First-principles data

- Ag1 Co1 O4 Rb2 (Amm2): hybrid DFT (HSE06) calculated minimum direct band gap 2.83 eV